Calculated properties

Within r2SCAN+D3(BJ), TiNb2N3 [C2/m] (-3.6% biaxial strain in the (001) plane) is found to have a density of states N(E) averaged over approximately EF ± 0.4 eV of 0.416 states/eV per atom. Cu2Ga2SSe3 [P3m1] was studied in PBE+D3(BJ) (remark: without LO-TO splitting), where its highest Γ-point phonon frequency equals 273 cm-1.